Calculated properties

ordered GaTe₀.₅Se₀.₅, atomically thin sheet by LDA (remark: doubtful) => electron affinity χ 4.29 eV
PtS₂ (platinum disulfide), atomically thin sheet, 2L, parallel orientation, S eclipsing S by PBE+D3(BJ) => electron affinity χ 4.65 eV
CdCl₂ (cadmium chloride), atomically thin sheet, bilayer, 180° twist, Cl on top of Cl by PBEsol+D3 => electron affinity χ 4.32 eV
MnS₂ (manganese disulfide), atomically thin sheet, parallel-stacked bilayer, S on top of Mn by r2SCAN => electron affinity χ 5.59 eV
SnSb2Te4, sheet, two layers, turned 180°, Te over Te by LDA => electron affinity χ 4.64 eV
Cd2PCl, sheet by HSE06 (remark: doubtful) => electron affinity χ 4.16 eV
ordered In₀.₅Ga₀.₅Te, atomically thin sheet by PBE+D4 (remark: doubtful) => electron affinity χ 3.89 eV
Bi2SeTe2, sheet, two layers, turned 180°, Te over Se by r²SCAN+D3(BJ) (remark: doubtful) => electron affinity χ 5.22 eV
InGaSe2, sheet, two layers, turned 180°, Se over In by PBE+D3 (remark: doubtful) => electron affinity χ 4.78 eV
GaSe (gallium selenide), atomically thin sheet, bilayer, 180° twist, Se on top of Se by HSE06 => electron affinity χ 3.41 eV
InGaS2, sheet by PBE+D3 (remark: doubtful) => electron affinity χ 4.23 eV
BiScSe₂Te, atomically thin sheet by MS2 (remark: doubtful) => electron affinity χ 3.97 eV
Bi2Se3, sheet, two layers, turned 180°, Se over Bi by PBE+D3 => electron affinity χ 5.11 eV
ZrS2, sheet, two layers, turned 180°, S over a deeper S by SCAN => electron affinity χ 5.33 eV
InSe (indium monoselenide), atomically thin sheet, bilayer, one layer rotated by 180°, Se at the hollow site by PBE+D3 => electron affinity χ 4.59 eV
WO2, sheet, two layers, turned 180°, O over O by PBE0@PBE => electron affinity χ 4.23 eV